Relaxed structures from a DFT study of the etch step *TiF2 + *F → TiF3(g) (the Ti is an adatom, and takes F from the terrace) on Ti(0001) with 7.6 F per nm² on its terrace

They can include metastable forms and reference structures, such as a clean host or a free molecule. Learned potentials proposed many of the starting structures, and made any amorphous part.

A slab (F11Ti65, net moment 19.4 μB), relaxed in r2SCAN+rVV10 with the first 32 atoms held:
76
Lattice="11.7103 0 0 -5.8552 10.1414 0 0 0 22.5" pbc="T T F"
Ti 0 1.69 6
Ti 2.928 1.69 6
Ti 5.855 1.69 6
Ti 8.783 1.69 6
Ti -1.464 4.226 6
Ti 1.464 4.226 6
Ti 4.391 4.226 6
Ti 7.319 4.226 6
Ti -2.928 6.761 6
Ti 0 6.761 6
Ti 2.928 6.761 6
Ti 5.855 6.761 6
Ti -4.391 9.296 6
Ti -1.464 9.296 6
Ti 1.464 9.296 6
Ti 4.391 9.296 6
Ti 1.464 0.845 8.313
Ti 4.391 0.845 8.313
Ti 7.319 0.845 8.313
Ti 10.246 0.845 8.313
Ti 0 3.381 8.313
Ti 2.928 3.381 8.313
Ti 5.855 3.381 8.313
Ti 8.783 3.381 8.313
Ti -1.464 5.916 8.313
Ti 1.464 5.916 8.313
Ti 4.391 5.916 8.313
Ti 7.319 5.916 8.313
Ti -2.928 8.451 8.313
Ti 0 8.451 8.313
Ti 2.928 8.451 8.313
Ti 5.855 8.451 8.313
Ti 2.961 1.529 10.627
Ti 1.288 4.33 10.591
Ti 4.561 4.271 10.582
Ti 8.804 1.718 10.74
Ti -1.553 4.18 10.714
Ti 5.825 6.843 10.734
Ti 1.47 9.286 10.737
Ti 4.424 9.262 10.744
Ti 0.103 1.735 10.772
Ti 5.793 1.721 10.849
Ti 7.31 4.14 10.764
Ti 2.894 6.632 10.81
Ti -2.909 6.775 10.78
Ti 0.07 6.793 10.793
Ti -4.462 9.296 10.753
Ti -1.38 9.318 10.779
Ti 2.842 3.464 12.395
Ti 7.36 0.822 12.935
Ti 10.271 0.84 12.909
Ti -0.003 3.462 12.897
Ti 4.426 5.809 12.923
Ti -1.392 5.879 12.912
Ti 7.294 5.889 12.9
Ti 2.942 8.409 12.921
Ti -2.905 8.504 12.927
Ti 1.553 0.877 12.983
Ti 8.767 3.372 12.99
Ti 0.052 8.443 13
Ti 5.859 8.448 13.008
Ti 4.352 0.896 13.114
Ti 5.786 3.396 13.097
Ti 1.514 5.727 13.403
F -1.36 2.519 14.147
F -2.91 5.151 14.144
F -4.309 7.556 14.146
F 5.904 0.011 14.207
F 0.055 0.089 14.176
F 7.334 2.49 14.204
F 4.361 7.488 14.168
F -1.509 7.562 14.159
F 1.532 7.632 14.254
F 4.752 2.358 14.678
Ti 3.136 3.557 14.683
F 2.049 5.089 15.244

A slab (F11Ti65, net moment 19.1 μB), relaxed in r2SCAN+rVV10 with the first 32 atoms held:
76
Lattice="11.7103 0 0 -5.8552 10.1414 0 0 0 22.5" pbc="T T F"
Ti 0 1.69 6
Ti 2.928 1.69 6
Ti 5.855 1.69 6
Ti 8.783 1.69 6
Ti -1.464 4.226 6
Ti 1.464 4.226 6
Ti 4.391 4.226 6
Ti 7.319 4.226 6
Ti -2.928 6.761 6
Ti 0 6.761 6
Ti 2.928 6.761 6
Ti 5.855 6.761 6
Ti -4.391 9.296 6
Ti -1.464 9.296 6
Ti 1.464 9.296 6
Ti 4.391 9.296 6
Ti 1.464 0.845 8.313
Ti 4.391 0.845 8.313
Ti 7.319 0.845 8.313
Ti 10.246 0.845 8.313
Ti 0 3.381 8.313
Ti 2.928 3.381 8.313
Ti 5.855 3.381 8.313
Ti 8.783 3.381 8.313
Ti -1.464 5.916 8.313
Ti 1.464 5.916 8.313
Ti 4.391 5.916 8.313
Ti 7.319 5.916 8.313
Ti -2.928 8.451 8.313
Ti 0 8.451 8.313
Ti 2.928 8.451 8.313
Ti 5.855 8.451 8.313
Ti 2.965 1.491 10.569
Ti 1.265 4.341 10.589
Ti 4.583 4.293 10.569
Ti 8.782 1.705 10.743
Ti 5.806 6.842 10.743
Ti -4.486 9.299 10.743
Ti 1.452 9.29 10.743
Ti 0.105 1.779 10.789
Ti -1.502 4.13 10.758
Ti 7.347 4.144 10.771
Ti 2.903 6.627 10.789
Ti -2.942 6.769 10.759
Ti 0.064 6.843 10.758
Ti -1.379 9.313 10.772
Ti 4.416 9.282 10.755
Ti 5.786 1.73 10.856
Ti 2.898 3.397 12.28
Ti 1.555 0.903 12.947
Ti 10.28 0.869 12.922
Ti 4.387 5.808 12.947
Ti -1.441 5.903 12.86
Ti 7.269 5.888 12.905
Ti 2.924 8.411 12.922
Ti -2.928 8.509 12.905
Ti 7.357 0.823 12.953
Ti 8.788 3.357 13.009
Ti 0.024 8.458 13.009
Ti 5.846 8.456 13.011
Ti 4.341 0.9 13.113
Ti 5.783 3.396 13.112
Ti 0.097 3.481 13.159
Ti 1.426 5.781 13.159
F -2.92 5.164 14.135
F -4.32 7.565 14.139
F -1.541 7.553 14.135
F 5.887 0.017 14.22
F 0.057 0.101 14.173
F -1.394 2.528 14.242
F 7.32 2.499 14.22
F 1.505 7.549 14.242
F 4.332 7.507 14.173
Ti 2.941 3.374 14.559
F 4.691 2.363 14.684
F 1.209 4.374 14.864

A slab (F11Ti65, net moment 19.4 μB), relaxed in r2SCAN+rVV10 with the first 32 atoms held:
76
Lattice="11.7103 0 0 -5.8552 10.1414 0 0 0 22.5" pbc="T T F"
Ti 0 1.69 6
Ti 2.928 1.69 6
Ti 5.855 1.69 6
Ti 8.783 1.69 6
Ti -1.464 4.226 6
Ti 1.464 4.226 6
Ti 4.391 4.226 6
Ti 7.319 4.226 6
Ti -2.928 6.761 6
Ti 0 6.761 6
Ti 2.928 6.761 6
Ti 5.855 6.761 6
Ti -4.391 9.296 6
Ti -1.464 9.296 6
Ti 1.464 9.296 6
Ti 4.391 9.296 6
Ti 1.464 0.845 8.313
Ti 4.391 0.845 8.313
Ti 7.319 0.845 8.313
Ti 10.246 0.845 8.313
Ti 0 3.381 8.313
Ti 2.928 3.381 8.313
Ti 5.855 3.381 8.313
Ti 8.783 3.381 8.313
Ti -1.464 5.916 8.313
Ti 1.464 5.916 8.313
Ti 4.391 5.916 8.313
Ti 7.319 5.916 8.313
Ti -2.928 8.451 8.313
Ti 0 8.451 8.313
Ti 2.928 8.451 8.313
Ti 5.855 8.451 8.313
Ti 2.928 1.511 10.62
Ti 1.288 4.298 10.594
Ti 4.568 4.297 10.594
Ti 8.784 1.701 10.723
Ti 0.008 6.839 10.724
Ti 5.85 6.838 10.725
Ti 1.447 9.255 10.733
Ti 4.411 9.253 10.733
Ti 0.1 1.729 10.837
Ti 5.758 1.729 10.837
Ti -1.48 4.138 10.769
Ti 7.336 4.138 10.768
Ti 2.928 6.629 10.789
Ti -2.927 6.75 10.791
Ti -4.468 9.331 10.761
Ti -1.386 9.331 10.761
Ti 2.928 3.524 12.372
Ti 7.34 0.81 12.911
Ti 10.228 0.809 12.911
Ti 1.403 5.834 12.941
Ti 4.454 5.834 12.941
Ti -1.417 5.866 12.915
Ti 7.275 5.866 12.916
Ti 2.929 8.407 12.91
Ti -2.927 8.496 12.924
Ti 8.784 3.346 12.99
Ti 0.001 8.446 12.988
Ti 5.857 8.445 12.989
Ti 1.521 0.87 13.115
Ti 4.336 0.87 13.115
Ti 0.08 3.37 13.11
Ti 5.776 3.371 13.11
F -4.322 7.54 14.148
F -1.53 7.54 14.147
F 7.334 2.461 14.19
F 10.233 2.461 14.19
F -2.926 5.123 14.155
F 1.519 7.508 14.161
F 4.338 7.507 14.162
F 0.034 10.134 14.194
F 5.822 10.135 14.194
Ti 2.929 3.002 14.598
F 1.065 2.312 14.697
F 4.792 2.312 14.698

A slab (F8Ti64, net moment 19.1 μB), relaxed in r2SCAN+rVV10 with the first 32 atoms held:
72
Lattice="11.7103 0 0 -5.8552 10.1414 0 0 0 22.5" pbc="T T F"
Ti 0 1.69 6
Ti 2.928 1.69 6
Ti 5.855 1.69 6
Ti 8.783 1.69 6
Ti -1.464 4.226 6
Ti 1.464 4.226 6
Ti 4.391 4.226 6
Ti 7.319 4.226 6
Ti -2.928 6.761 6
Ti 0 6.761 6
Ti 2.928 6.761 6
Ti 5.855 6.761 6
Ti -4.391 9.296 6
Ti -1.464 9.296 6
Ti 1.464 9.296 6
Ti 4.391 9.296 6
Ti 1.464 0.845 8.313
Ti 4.391 0.845 8.313
Ti 7.319 0.845 8.313
Ti 10.246 0.845 8.313
Ti 0 3.381 8.313
Ti 2.928 3.381 8.313
Ti 5.855 3.381 8.313
Ti 8.783 3.381 8.313
Ti -1.464 5.916 8.313
Ti 1.464 5.916 8.313
Ti 4.391 5.916 8.313
Ti 7.319 5.916 8.313
Ti -2.928 8.451 8.313
Ti 0 8.451 8.313
Ti 2.928 8.451 8.313
Ti 5.855 8.451 8.313
Ti 2.884 1.699 10.697
Ti 5.871 1.727 10.747
Ti 8.8 1.707 10.734
Ti -1.483 4.198 10.717
Ti 1.463 4.246 10.695
Ti 4.418 4.206 10.732
Ti 7.331 4.196 10.737
Ti 0.041 6.8 10.744
Ti 5.845 6.79 10.732
Ti -1.427 9.246 10.731
Ti 1.437 9.286 10.749
Ti 0.015 1.673 10.785
Ti 2.937 6.739 10.797
Ti -2.935 6.769 10.786
Ti -4.388 9.297 10.754
Ti 4.4 9.282 10.752
Ti 4.349 0.847 12.817
Ti 1.502 0.823 12.941
Ti 10.235 0.834 12.945
Ti 7.326 0.854 12.913
Ti 0.015 3.418 12.897
Ti 2.914 3.393 12.867
Ti -1.434 5.89 12.892
Ti 1.438 5.87 12.928
Ti 4.439 5.881 12.931
Ti 7.288 5.896 12.92
Ti 5.856 3.401 12.965
Ti 8.798 3.385 12.952
Ti 5.856 8.448 12.971
Ti -2.907 8.485 12.961
Ti 0.003 8.457 12.997
Ti 2.91 8.467 12.961
F -2.913 5.133 14.142
F 0.039 0.066 14.175
F -1.377 2.54 14.15
F 7.308 2.528 14.16
F -1.484 7.525 14.157
F 1.477 7.495 14.169
F 4.351 7.531 14.167
F -4.332 7.564 14.167

A slab (F8Ti64, net moment 13.8 μB), relaxed in r2SCAN+rVV10 with the first 32 atoms held:
72
Lattice="11.7103 0 0 -5.8552 10.1414 0 0 0 22.5" pbc="T T F"
Ti 0 1.69 6
Ti 2.928 1.69 6
Ti 5.855 1.69 6
Ti 8.783 1.69 6
Ti -1.464 4.226 6
Ti 1.464 4.226 6
Ti 4.391 4.226 6
Ti 7.319 4.226 6
Ti -2.928 6.761 6
Ti 0 6.761 6
Ti 2.928 6.761 6
Ti 5.855 6.761 6
Ti -4.391 9.296 6
Ti -1.464 9.296 6
Ti 1.464 9.296 6
Ti 4.391 9.296 6
Ti 1.464 0.845 8.313
Ti 4.391 0.845 8.313
Ti 7.319 0.845 8.313
Ti 10.246 0.845 8.313
Ti 0 3.381 8.313
Ti 2.928 3.381 8.313
Ti 5.855 3.381 8.313
Ti 8.783 3.381 8.313
Ti -1.464 5.916 8.313
Ti 1.464 5.916 8.313
Ti 4.391 5.916 8.313
Ti 7.319 5.916 8.313
Ti -2.928 8.451 8.313
Ti 0 8.451 8.313
Ti 2.928 8.451 8.313
Ti 5.855 8.451 8.313
Ti 2.938 1.726 10.739
Ti 5.84 1.686 10.746
Ti 8.827 1.722 10.738
Ti -1.496 4.234 10.741
Ti 1.51 4.242 10.722
Ti 7.362 4.224 10.729
Ti 0.02 6.766 10.739
Ti 5.874 6.784 10.734
Ti -4.401 9.296 10.726
Ti -1.441 9.319 10.743
Ti 1.44 9.277 10.716
Ti 4.408 9.337 10.749
Ti -0.014 1.666 10.779
Ti 4.371 4.231 10.77
Ti -2.909 6.766 10.772
Ti 2.932 6.765 10.774
Ti 1.497 0.821 12.913
Ti 7.343 0.83 12.875
Ti 0.019 3.416 12.874
Ti 5.879 3.395 12.879
Ti -1.428 5.919 12.936
Ti 4.438 5.945 12.925
Ti 7.306 5.895 12.934
Ti -2.913 8.48 12.901
Ti 2.918 8.491 12.897
Ti 5.849 8.469 12.947
Ti 10.212 0.849 13.004
Ti 4.373 0.864 12.958
Ti 2.905 3.376 12.986
Ti 8.786 3.373 12.982
Ti 1.463 5.892 12.961
Ti 0 8.443 12.958
F 5.898 0.065 14.145
F 4.494 2.595 14.149
F 0.043 0.065 14.154
F -1.359 2.59 14.158
F -2.899 5.124 14.158
F 3.025 5.133 14.161
F -1.525 7.612 14.165
F 1.545 7.618 14.158

A slab (F8Ti64, net moment 25.1 μB), relaxed in r2SCAN+rVV10 with the first 32 atoms held:
72
Lattice="11.7103 0 0 -5.8552 10.1414 0 0 0 22.5" pbc="T T F"
Ti 0 1.69 6
Ti 2.928 1.69 6
Ti 5.855 1.69 6
Ti 8.783 1.69 6
Ti -1.464 4.226 6
Ti 1.464 4.226 6
Ti 4.391 4.226 6
Ti 7.319 4.226 6
Ti -2.928 6.761 6
Ti 0 6.761 6
Ti 2.928 6.761 6
Ti 5.855 6.761 6
Ti -4.391 9.296 6
Ti -1.464 9.296 6
Ti 1.464 9.296 6
Ti 4.391 9.296 6
Ti 1.464 0.845 8.313
Ti 4.391 0.845 8.313
Ti 7.319 0.845 8.313
Ti 10.246 0.845 8.313
Ti 0 3.381 8.313
Ti 2.928 3.381 8.313
Ti 5.855 3.381 8.313
Ti 8.783 3.381 8.313
Ti -1.464 5.916 8.313
Ti 1.464 5.916 8.313
Ti 4.391 5.916 8.313
Ti 7.319 5.916 8.313
Ti -2.928 8.451 8.313
Ti 0 8.451 8.313
Ti 2.928 8.451 8.313
Ti 5.855 8.451 8.313
Ti 5.857 1.723 10.738
Ti 8.81 1.652 10.723
Ti 1.447 4.226 10.713
Ti 4.42 4.208 10.735
Ti 7.252 4.215 10.707
Ti -1.419 4.27 10.74
Ti 2.925 6.774 10.712
Ti -4.358 9.299 10.731
Ti 1.478 9.282 10.716
Ti -0.007 1.711 10.764
Ti 2.923 1.671 10.786
Ti -2.913 6.761 10.755
Ti -0.017 6.76 10.812
Ti 5.85 6.766 10.755
Ti -1.481 9.306 10.752
Ti 4.377 9.312 10.752
Ti 8.778 3.399 12.775
Ti 7.33 0.831 12.894
Ti 2.917 3.407 12.878
Ti 1.5 5.889 12.935
Ti 4.366 5.916 12.907
Ti 7.327 5.867 12.905
Ti 2.916 8.428 12.938
Ti 0.01 8.496 12.927
Ti 5.858 8.47 12.883
Ti 1.434 0.815 12.954
Ti 4.44 0.854 12.958
Ti 10.254 0.859 12.956
Ti 0.016 3.409 12.965
Ti 5.853 3.37 12.978
Ti -1.507 5.914 13.003
Ti -2.925 8.446 12.973
F 8.783 0.012 14.143
F 5.832 5.125 14.138
F 4.462 7.606 14.135
F 2.945 0.061 14.159
F 4.294 2.582 14.152
F 0.008 5.13 14.167
F -1.392 7.631 14.18
F 1.416 7.582 14.16

A slab (F11Ti65, net moment 17.9 μB), relaxed in r2SCAN+rVV10 with the first 32 atoms held:
76
Lattice="11.7103 0 0 -5.8552 10.1414 0 0 0 22.5" pbc="T T F"
Ti 0 1.69 6
Ti 2.928 1.69 6
Ti 5.855 1.69 6
Ti 8.783 1.69 6
Ti -1.464 4.226 6
Ti 1.464 4.226 6
Ti 4.391 4.226 6
Ti 7.319 4.226 6
Ti -2.928 6.761 6
Ti 0 6.761 6
Ti 2.928 6.761 6
Ti 5.855 6.761 6
Ti -4.391 9.296 6
Ti -1.464 9.296 6
Ti 1.464 9.296 6
Ti 4.391 9.296 6
Ti 1.464 0.845 8.313
Ti 4.391 0.845 8.313
Ti 7.319 0.845 8.313
Ti 10.246 0.845 8.313
Ti 0 3.381 8.313
Ti 2.928 3.381 8.313
Ti 5.855 3.381 8.313
Ti 8.783 3.381 8.313
Ti -1.464 5.916 8.313
Ti 1.464 5.916 8.313
Ti 4.391 5.916 8.313
Ti 7.319 5.916 8.313
Ti -2.928 8.451 8.313
Ti 0 8.451 8.313
Ti 2.928 8.451 8.313
Ti 5.855 8.451 8.313
Ti 1.477 4.032 10.601
Ti -0.206 6.833 10.552
Ti 3.119 6.862 10.594
Ti 8.781 1.681 10.748
Ti 7.332 4.234 10.732
Ti 5.918 6.69 10.722
Ti -1.462 9.382 10.712
Ti 5.843 1.633 10.76
Ti -0.08 1.694 10.763
Ti 2.981 1.731 10.789
Ti -1.356 4.27 10.816
Ti 4.289 4.269 10.767
Ti -2.928 6.657 10.785
Ti 1.488 9.148 10.785
Ti -4.422 9.312 10.798
Ti 4.307 9.33 10.818
Ti 1.43 6.037 12.271
Ti 7.357 0.773 12.941
Ti 5.865 3.36 12.88
Ti 8.784 3.373 12.931
Ti -2.894 8.43 12.884
Ti -0.036 8.389 12.893
Ti 5.794 8.375 12.93
Ti 4.367 0.834 12.993
Ti 10.247 0.828 12.991
Ti 1.442 0.916 12.961
Ti 0.119 3.454 13.045
Ti 4.352 5.931 12.979
Ti 7.317 5.914 12.978
Ti 2.917 3.468 13.111
Ti -1.343 5.889 13.123
Ti 2.846 8.252 13.352
F 7.3 2.525 14.13
F -4.354 7.667 14.13
F 4.468 2.54 14.185
F 8.746 5.049 14.195
F 5.889 10.044 14.154
F -3 10.071 14.15
F 0.007 10.06 14.172
F 8.816 0 14.262
F 3.439 4.959 14.574
Ti 1.496 5.755 14.56
F -0.302 4.851 14.704
F 2.558 7.404 15.123

A slab (F11Ti65, net moment 18.8 μB), relaxed in r2SCAN+rVV10 with the first 32 atoms held:
76
Lattice="11.7103 0 0 -5.8552 10.1414 0 0 0 22.5" pbc="T T F"
Ti 0 1.69 6
Ti 2.928 1.69 6
Ti 5.855 1.69 6
Ti 8.783 1.69 6
Ti -1.464 4.226 6
Ti 1.464 4.226 6
Ti 4.391 4.226 6
Ti 7.319 4.226 6
Ti -2.928 6.761 6
Ti 0 6.761 6
Ti 2.928 6.761 6
Ti 5.855 6.761 6
Ti -4.391 9.296 6
Ti -1.464 9.296 6
Ti 1.464 9.296 6
Ti 4.391 9.296 6
Ti 1.464 0.845 8.313
Ti 4.391 0.845 8.313
Ti 7.319 0.845 8.313
Ti 10.246 0.845 8.313
Ti 0 3.381 8.313
Ti 2.928 3.381 8.313
Ti 5.855 3.381 8.313
Ti 8.783 3.381 8.313
Ti -1.464 5.916 8.313
Ti 1.464 5.916 8.313
Ti 4.391 5.916 8.313
Ti 7.319 5.916 8.313
Ti -2.928 8.451 8.313
Ti 0 8.451 8.313
Ti 2.928 8.451 8.313
Ti 5.855 8.451 8.313
Ti 1.476 4.023 10.63
Ti -0.19 6.865 10.552
Ti 3.116 6.855 10.593
Ti 8.786 1.688 10.744
Ti 7.342 4.232 10.719
Ti 5.919 6.692 10.733
Ti -1.461 9.395 10.707
Ti 5.837 1.634 10.768
Ti -0.097 1.72 10.767
Ti 3.009 1.744 10.771
Ti -1.328 4.288 10.822
Ti 4.284 4.275 10.772
Ti -2.913 6.656 10.784
Ti 1.499 9.16 10.782
Ti -4.437 9.282 10.758
Ti 4.338 9.32 10.8
Ti 1.435 6.056 12.281
Ti -2.897 8.427 12.834
Ti 7.359 0.783 12.925
Ti 1.454 0.883 12.876
Ti 5.89 3.374 12.872
Ti 8.804 3.383 12.941
Ti -0.043 8.414 12.896
Ti 4.362 0.831 13.011
Ti 10.229 0.818 12.995
Ti 4.361 5.915 12.99
Ti 7.329 5.9 12.975
Ti 5.808 8.381 12.951
Ti 0.079 3.421 13.14
Ti 2.931 3.43 13.129
Ti -1.302 5.889 13.111
Ti 2.87 8.271 13.333
F 7.3 2.505 14.13
F -4.294 7.673 14.119
F -5.755 10.103 14.144
F 4.517 2.53 14.174
F 10.26 2.508 14.221
F -2.93 5.099 14.198
F 0.027 10.106 14.163
F 8.773 0.004 14.267
F 3.441 4.946 14.577
Ti 1.516 5.776 14.558
F -0.289 4.903 14.737
F 2.582 7.417 15.109

A slab (F11Ti65, net moment 15.6 μB), relaxed in r2SCAN+rVV10 with the first 32 atoms held:
76
Lattice="11.7103 0 0 -5.8552 10.1414 0 0 0 22.5" pbc="T T F"
Ti 0 1.69 6
Ti 2.928 1.69 6
Ti 5.855 1.69 6
Ti 8.783 1.69 6
Ti -1.464 4.226 6
Ti 1.464 4.226 6
Ti 4.391 4.226 6
Ti 7.319 4.226 6
Ti -2.928 6.761 6
Ti 0 6.761 6
Ti 2.928 6.761 6
Ti 5.855 6.761 6
Ti -4.391 9.296 6
Ti -1.464 9.296 6
Ti 1.464 9.296 6
Ti 4.391 9.296 6
Ti 1.464 0.845 8.313
Ti 4.391 0.845 8.313
Ti 7.319 0.845 8.313
Ti 10.246 0.845 8.313
Ti 0 3.381 8.313
Ti 2.928 3.381 8.313
Ti 5.855 3.381 8.313
Ti 8.783 3.381 8.313
Ti -1.464 5.916 8.313
Ti 1.464 5.916 8.313
Ti 4.391 5.916 8.313
Ti 7.319 5.916 8.313
Ti -2.928 8.451 8.313
Ti 0 8.451 8.313
Ti 2.928 8.451 8.313
Ti 5.855 8.451 8.313
Ti 1.487 3.999 10.603
Ti -0.195 6.879 10.564
Ti 3.101 6.888 10.551
Ti 7.342 4.246 10.747
Ti 5.878 6.687 10.727
Ti -0.075 1.705 10.777
Ti 3.02 1.717 10.792
Ti 5.851 1.685 10.755
Ti 8.792 1.699 10.752
Ti -1.344 4.273 10.759
Ti 4.281 4.283 10.773
Ti -2.966 6.679 10.758
Ti 1.453 9.163 10.824
Ti -4.412 9.293 10.774
Ti -1.399 9.368 10.761
Ti 4.307 9.356 10.798
Ti 1.418 5.967 12.23
Ti 7.343 0.838 12.948
Ti 1.452 0.864 12.913
Ti 5.852 3.385 12.904
Ti 8.821 3.409 12.933
Ti -2.889 8.442 12.885
Ti 5.791 8.39 12.917
Ti 4.401 0.845 13.005
Ti 10.253 0.859 12.997
Ti -1.401 5.908 12.991
Ti 7.279 5.931 12.969
Ti 4.254 5.951 13
Ti 0.103 3.512 13.064
Ti 0.032 8.375 13.137
Ti 2.861 8.36 13.129
Ti 2.914 3.477 13.171
F 7.314 2.577 14.14
F -4.355 7.676 14.122
F -5.803 10.058 14.144
F 5.867 0.025 14.232
F 4.475 2.525 14.224
F -2.959 5.128 14.168
F -3.004 10.091 14.155
F 2.965 10.14 14.222
Ti 1.668 5.95 14.523
F 1.373 3.742 14.674
F 3.498 4.969 14.66
F 1.434 7.935 14.752
